{"formula": "Ge4Se3S", "sg": "P-1", "case": "positive charge carriers (holes)", "xc": "HSE06+SOC", "Seebeck coefficient at 900 K (doping 1e+18 per cm³) [μV/K]": 703, "Seebeck coefficient at 900 K (doping 1e+19 per cm³) [μV/K]": 507, "Seebeck coefficient at 900 K (doping 1e+20 per cm³) [μV/K]": 312, "Seebeck coefficient at 900 K (doping 1e+21 per cm³) [μV/K]": 135}
{"formula": "iridarsenite (IrAs2)", "sg": "P21/c", "case": "at 600 K", "xc": "r2SCAN", "cubic forces at classical thermal displacements percent of harmonic": 16, "four phonon percent of heat carrying phonons scattering": 4, "tunnelling percent of conductivity": 1}
{"formula": "Ba2CaB6O12", "sg": "R-3", "case": "positive charge carriers (holes)", "xc": "r2SCAN+SOC", "Seebeck coefficient at 600 K (doping 1e+18 per cm³) [μV/K]": 768, "Seebeck coefficient at 600 K (doping 1e+19 per cm³) [μV/K]": 569, "Seebeck coefficient at 600 K (doping 1e+20 per cm³) [μV/K]": 370, "Seebeck coefficient at 600 K (doping 1e+21 per cm³) [μV/K]": 167}
{"formula": "Co7Ir", "sg": "Fm-3m", "xc": "PBEsol", "electron phonon coupling lambda (carriers by spin, minority)": 0.86, "transport electron phonon coupling (carriers by spin, minority)": 1.00}
{"formula": "Ag2AuAlF6", "sg": "C2/m", "xc": "r2SCAN+SOC", "undoped conductivity over relaxation time (900 K) [×10¹⁸ per Ω m s]": 0.00026}
{"formula": "SrCaMgP2", "sg": "Cmc21", "xc": "HSE06+SOC", "undoped Seebeck coefficient (a, 900 K) [μV/K]": -851, "undoped Seebeck coefficient (b, 900 K) [μV/K]": -360, "undoped Seebeck coefficient (c, 900 K) [μV/K]": 423}
{"formula": "Li3AuO3", "sg": "P42/mnm", "case": "at 300 K", "xc": "r2SCAN", "frequency below which heat is carried in 100 nm grains (50%) [cm-1]": 59, "frequency below which heat is carried in 100 nm grains (90%) [cm-1]": 325}
{"formula": "ZnMnAsO6", "sg": "P-31c", "case": "600 K", "xc": "r2SCAN+U", "median free path (heat carriers) [nm]": 6.9, "median speed (heat carriers) [km/s]": 3.3, "median lifetime (heat carriers) [ps]": 2.3}